## isolated neutral Si–Ir atom pair, lowest electronic state found, interaction energy divided by the bare nuclear Coulomb repulsion
scalar-relativistic r2SCAN results
remark: not checked against measurements; lacks spin-orbit coupling, which matters here
screening function φ(0.9 Å): 0.0109
screening function φ(1 Å): 0.00752
screening function φ(1.1 Å): 0.00503
screening function φ(1.2 Å): 0.00330
screening function φ(1.3 Å): 0.00209
screening function φ(1.4 Å): 0.00122

## isolated neutral Ar–V atom pair, lowest electronic state found, interaction energy divided by the bare nuclear Coulomb repulsion
scalar-relativistic r2SCAN results
remark: not checked against measurements
screening function φ(0.2 Å): 0.268
screening function φ(0.25 Å): 0.214
screening function φ(0.3 Å): 0.169
screening function φ(0.35 Å): 0.134
screening function φ(0.4 Å): 0.108
screening function φ(0.45 Å): 0.0883

## isolated neutral Sc–Cs atom pair, lowest electronic state found, interaction energy divided by the bare nuclear Coulomb repulsion
scalar-relativistic r2SCAN results
remark: not checked against measurements
screening function φ(0.6 Å): 0.0387
screening function φ(0.7 Å): 0.0270
screening function φ(0.8 Å): 0.0198
screening function φ(0.9 Å): 0.0150
screening function φ(1 Å): 0.0114
screening function φ(1.1 Å): 0.00851

## isolated neutral Y–Cd atom pair, lowest electronic state found, interaction energy divided by the bare nuclear Coulomb repulsion
scalar-relativistic r2SCAN results
remark: not checked against measurements
screening function φ(0.3 Å): 0.123
screening function φ(0.35 Å): 0.0982
screening function φ(0.4 Å): 0.0784
screening function φ(0.45 Å): 0.0623
screening function φ(0.5 Å): 0.0505
screening function φ(0.6 Å): 0.0348

## an isolated pair of neutral Se and Pd atoms, lowest electronic state found, the interaction energy over the bare nuclei's repulsion
scalar-relativistic r2SCAN results
remark: not checked against measurements
screening function φ(0.8 Å): 0.0161
screening function φ(0.9 Å): 0.0113
screening function φ(1 Å): 0.00774
screening function φ(1.1 Å): 0.00520
screening function φ(1.2 Å): 0.00346
screening function φ(1.3 Å): 0.00227

## isolated neutral P–In atom pair, lowest electronic state found, interaction energy divided by the bare nuclear Coulomb repulsion
scalar-relativistic r2SCAN results
remark: not checked against measurements
screening function φ(2 Å): -7.61e-05
screening function φ(2.2 Å): -0.000327

## isolated neutral K–Cu atom pair, lowest electronic state found, interaction energy divided by the bare nuclear Coulomb repulsion
scalar-relativistic r2SCAN results
remark: not checked against measurements
screening function φ(1.1 Å): 0.00631
screening function φ(1.2 Å): 0.00437
screening function φ(1.3 Å): 0.00298
screening function φ(1.4 Å): 0.00200
screening function φ(1.5 Å): 0.00132
screening function φ(1.6 Å): 0.000846

## isolated neutral Ar–Cd atom pair, lowest electronic state found, interaction energy divided by the bare nuclear Coulomb repulsion
scalar-relativistic r2SCAN results
remark: not checked against measurements
screening function φ(1.3 Å): 0.00439
screening function φ(1.4 Å): 0.00327
screening function φ(1.5 Å): 0.00244
screening function φ(1.6 Å): 0.00182
screening function φ(1.8 Å): 0.00103
screening function φ(2 Å): 0.000591

## isolated neutral V–La atom pair, lowest electronic state found, interaction energy divided by the bare nuclear Coulomb repulsion
scalar-relativistic r2SCAN results
remark: not checked against measurements; r2SCAN's free V atom has a configuration that isn't the lowest in CCSD(T); r2SCAN's free La atom has a configuration that isn't the lowest in CCSD(T)
screening function φ(1 Å): 0.00791
screening function φ(1.1 Å): 0.00550
screening function φ(1.2 Å): 0.00383
screening function φ(1.3 Å): 0.00260
screening function φ(1.4 Å): 0.00170
screening function φ(1.5 Å): 0.00105

## isolated neutral Sc–Br atom pair, lowest electronic state found, interaction energy divided by the bare nuclear Coulomb repulsion
scalar-relativistic r2SCAN results
remark: not checked against measurements
screening function φ(0.25 Å): 0.188
screening function φ(0.3 Å): 0.147
screening function φ(0.35 Å): 0.119
screening function φ(0.4 Å): 0.0967
screening function φ(0.45 Å): 0.0763
screening function φ(0.5 Å): 0.0610

## isolated neutral Ti–Mn atom pair, lowest electronic state found, interaction energy divided by the bare nuclear Coulomb repulsion
scalar-relativistic r2SCAN results
remark: not checked against measurements
screening function φ(0.5 Å): 0.0648
screening function φ(0.6 Å): 0.0400
screening function φ(0.7 Å): 0.0246

## isolated neutral H–In atom pair, lowest electronic state found, interaction energy divided by the bare nuclear Coulomb repulsion
scalar-relativistic r2SCAN results
remark: not checked against measurements
screening function φ(0.05 Å): 0.651
screening function φ(0.07 Å): 0.569
screening function φ(0.1 Å): 0.472
screening function φ(0.125 Å): 0.408
screening function φ(0.15 Å): 0.356
screening function φ(0.2 Å): 0.282